fluorine-terminated bixbyite-type In<sub>2</sub>O<sub>3</sub>(111) with a F surface density of 3.4 nm⁻², reaction InH* + F* + H2(g) → InH2* + HF(g) at a top In atom (originally bonded to 3 O and 3 F), periodic surface cell, 1.78 nm² in area by HSE06-D3(BJ)//r2SCAN+rVV10 (remark: not checked against measurements; a state may be metastable) => ligand-uptake reaction energy 1.38 eV
SiMe3Cl adsorbed on hydroxylated wurtzite ZnO(0001), with 5.6 bridging OH per nm², coverage 0.92 per nm², reacted: split into SiC3H9 (on O) and Cl (on Zn), 1 Si-Cl bond opened by RPBE-D3//r2SCAN+rVV10 (remark: not checked against measurements; the slab has an unscreened polarization field; other products may be lower) => ΔE<sub>ads</sub>, reactive, from the gas phase (exothermic < 0) -2.71 eV
90° (1 0 1)/(1 1 -2) asymmetric grain boundary in MnP-type RhSi by r2SCAN + Landauer transport (remark: this method missed its lab check on pure metals' clean boundaries; sensitive to the cell, as the crystal has few channels) => area-specific resistance 6.87 fΩ m², mean electron reflection probability for incidence from the (1 0 1) grain 53.3 %, mean electron reflection probability for incidence from the (1 1 -2) grain 69.1 %, ballistic Landauer conductance per unit area 0.08913 ×10¹⁵ S/m²
bare W(110), Cl atom (in Cl3Hf; bonded to Hf) of the adsorbed product of the step HfCl4 → HfCl3* + Cl*, coverage 0.88 per nm² by r2SCAN on r2SCAN+rVV10 geometries (remark: the product may have lower forms) => atoms-in-molecules (AIM) charge on Cl in the ground state -0.64 e
Ni<sub>2</sub>TaAl (space group Fm-3m) by LAK (remark: not checked against measurements; the lattice has imaginary phonons at 295 K in one or more functionals) => ρλ at constant λ 12.1 ×10⁻¹⁶ Ω m²
CH<sub>3</sub>CNCH<sub>3</sub> adsorbed on the Al/Ir-terminated IrAl(110) surface by RPBE//rev-vdW-DF2 (remark: the same calculation in rev-vdW-DF2 missed its lab check) => formation energy (gas-phase references: CH<sub>4</sub>, NH<sub>3</sub>, H<sub>2</sub>) 3.44 eV
the aqueous oxidation of the Si-H bond of Si(SiH3)(NH2)(OH)-H (a cluster model of silicon with nitrogen) by H2O2, 3 further explicit waters, etchant at 1 mol/L, multistep oxidation by ωB97M-V/C-PCM//B3LYP-D4 (remark: this method missed its lab check; the change with temperature is unreliable; probably overstates the barrier, as another protonated group would leave first; probably too high, as this functional overestimates saddles with a long O-O bond) => log10 of the pseudo-first-order Eyring rate constant per bond in s⁻¹ at 80 °C and 1 mol/L etchant -0.8
N_O defect in a-In-Ga-O (In/Ga = 3/1), original O-site coordination: 1 Ga + 3 In at 1.91, 2.20, 2.21 and 2.33 Å, respectively by DFT (r2SCAN) (remark: a learned potential made the glass; not checked against measurements, and a related check on crystals missed; the RPA puts such levels lower in energy; one site in one model) => (+/-) level's depth below the conduction band minimum 0.60 eV
(001)-oriented TiO<sub>2</sub>/ZrO<sub>2</sub> superlattice in the rutile structure, 3 and 3 cation planes in turn, stress-free, space group Amm2, the ideal rutile cell's axes a ≤ b, single domain at 0 K and fixed strain by r2SCAN+rVV10 with PBEsol's Born charges and ε∞ (remark: this method missed its lab check; the cell is polar, so this may be a frozen ferroelectric's response; undoped rutile TiO2 comes out much too soft) => smallest eigenvalue of the static dielectric tensor 48.1, middle eigenvalue of the static dielectric tensor 78.5, largest principal component of the total (electronic + ionic) static dielectric tensor 550
a-SiO<sub>2</sub> with OH coverage of 4.1 nm⁻², Si atom (in Cl5Si2; bonded to 3 Cl and Si) of the adsorbed product of the step O-H* + Si2Cl6 → O-Si(SiCl3)Cl2* + HCl (SiCl3 = trichlorosilyl), adsorbate coverage of 0.69 per nm² by r2SCAN ΔSCF on r2SCAN+rVV10 geometries (remark: not checked against measurements; one small patch, and a learned potential made the glass; the surface is metastable, as it has a lower form; the product may have lower forms) => BE(Si 2p3/2) − BE(Si 2p3/2, Si bonded to 3 Cl and Si in Si<sub>2</sub>Cl<sub>6</sub> gas) -0.52 eV, ΔBE_initial-state(Si 2p3/2) vs. Si bonded to 3 Cl and Si in Si<sub>2</sub>Cl<sub>6</sub>(g) 0.04 eV, Si 2p3/2 BE shift due to final-state effects (ref. Si bound to 3 Cl and Si in Si<sub>2</sub>Cl<sub>6</sub> vapour) -0.56 eV
cubic boron arsenide (space group F-43m), F interstitial, chemical potentials referenced to the elemental phases by rev-vdW-DF2 with HSE06 band edges (remark: a lower state may be missing; not checked against measurements) => energy of defect formation with the Fermi level at the gap centre 0.86 eV, defect charge state q (E<sub>F</sub> at midgap) -1 e
single Mo adatom on Ga-substituted Cu(111) (Ga in 1/4 of the top layer) by transition-state theory on PBEsol with r2SCAN+rVV10's prefactor (remark: not checked against measurements; the added element's arrangement is assumed) => per-path rate constant for hopping in the lowest-barrier direction at 25 °C 8.9e+09 s⁻¹, per-path rate constant for hopping in the lowest-barrier direction at 100 °C 2.3e+10 s⁻¹